Formula; Symmetry; Method; Correction by diffusion Monte Carlo to the cohesive energy [eV per atom]
gehlenite dicalcium aluminosilicate; -; diffusion Monte Carlo on cohesion (with LDA's fixed nodes, against r2SCAN); -0.06
SbAsTe₃; C2/m, no. 12; diffusion Monte Carlo on cohesion (with LDA's fixed nodes, against r2SCAN+rVV10); -0.15
YSb₃S₆; P2₁/m, no. 11; diffusion Monte Carlo on cohesion (with LDA's fixed nodes, against r2SCAN+rVV10); -0.19
Be₄Te₃Se; I4̄2m, no. 121; diffusion Monte Carlo on cohesion (with LDA's fixed nodes, against r2SCAN+rVV10); -0.24
Ba2Sr(PO4)2; R-3m; diffusion Monte Carlo on cohesion (with LDA's fixed nodes, against r2SCAN); -0.06
Sr₅Ca₃Si₄ (strontium calcium silicide); Pm, no. 6; diffusion Monte Carlo on cohesion (with LDA's fixed nodes, against r2SCAN+rVV10); -0.33
antifluorite dilithium oxide; -; diffusion Monte Carlo on cohesion (with LDA's fixed nodes, against r2SCAN); 0.04
BaSF; C2/m, no. 12; diffusion Monte Carlo on cohesion (with LDA's fixed nodes, against r2SCAN); 0.01
potassium tetrafluoroiodate(III) (KIF₄); I4/mcm, no. 140; diffusion Monte Carlo on cohesion (with LDA's fixed nodes, against r2SCAN); -0.10
eitelite Na₂Mg(CO₃)₂; -; diffusion Monte Carlo on cohesion (with LDA's fixed nodes, against r2SCAN); -0.04
CdAl₄As₄S; R3m, no. 160; diffusion Monte Carlo on cohesion (with LDA's fixed nodes, against r2SCAN+rVV10); -0.12
Y4Zr3O12; P-1; diffusion Monte Carlo on cohesion (with LDA's fixed nodes, against r2SCAN); 0.12
calcium aluminum silicon nitride (CaAlSiN₃); Cc, no. 9; diffusion Monte Carlo on cohesion (with LDA's fixed nodes, against r2SCAN); -0.03
γ-MgH2; Pbcn; diffusion Monte Carlo on cohesion (with LDA's fixed nodes, against r2SCAN); -0.03
silicon monotelluride (SiTe); Cmc2₁, no. 36; diffusion Monte Carlo on cohesion (with LDA's fixed nodes, against r2SCAN+rVV10); -0.10
yttrium oxide carbodiimide (Y₂O₂(CN₂)); P6₃/mmc, no. 194; diffusion Monte Carlo on cohesion (with LDA's fixed nodes, against r2SCAN); 0.04
diarsenic pentasulfide (As₂S₅); Fdd2, no. 43; diffusion Monte Carlo on cohesion (with LDA's fixed nodes, against r2SCAN+rVV10); -0.24
LiBeN (lithium beryllium nitride); P2₁/c, no. 14; diffusion Monte Carlo on cohesion (with LDA's fixed nodes, against r2SCAN); -0.11
calcium yttrium oxoborate (Ca₄YO(BO₃)₃); Cm, no. 8; diffusion Monte Carlo on cohesion (with LDA's fixed nodes, against r2SCAN); -0.10
SiAs4Se8; P-4; diffusion Monte Carlo on cohesion (with LDA's fixed nodes, against r2SCAN+rVV10); -0.14
SbHPOBr₃F₆; Pnma, no. 62; diffusion Monte Carlo on cohesion (with LDA's fixed nodes, against r2SCAN+rVV10); -0.05
Ba₄B₂ON₄; Cmce, no. 64; diffusion Monte Carlo on cohesion (with LDA's fixed nodes, against r2SCAN); -0.10
CsYBeTe₃ (cesium yttrium beryllium telluride); Cmcm, no. 63; diffusion Monte Carlo on cohesion (with LDA's fixed nodes, against r2SCAN+rVV10); -0.12
MgBeSi₂P₄; I4̄, no. 82; diffusion Monte Carlo on cohesion (with LDA's fixed nodes, against r2SCAN); -0.05
NaIO3; R3m; diffusion Monte Carlo on cohesion (with LDA's fixed nodes, against r2SCAN); -0.12
Al5Sb3Te3; Pmm2; diffusion Monte Carlo on cohesion (with LDA's fixed nodes, against r2SCAN+rVV10); -0.08
Na₅SiP₃; P2₁/c, no. 14; diffusion Monte Carlo on cohesion (with LDA's fixed nodes, against r2SCAN); -0.02
NaSrPO₄; P6₁, no. 169; diffusion Monte Carlo on cohesion (with LDA's fixed nodes, against r2SCAN); 0.01
Sr₂Ca₂Sb₂O; I4/mmm, no. 139; diffusion Monte Carlo on cohesion (with LDA's fixed nodes, against r2SCAN+rVV10); -0.32
monoclinic potassium hexabromotellurate(IV); P2₁/c, no. 14; diffusion Monte Carlo on cohesion (with LDA's fixed nodes, against r2SCAN+rVV10); -0.10
SrMg2Sb2; P-3m1; diffusion Monte Carlo on cohesion (with LDA's fixed nodes, against r2SCAN+rVV10); -0.25
MgB12C2; Imma; diffusion Monte Carlo on cohesion (with LDA's fixed nodes, against r2SCAN); -0.15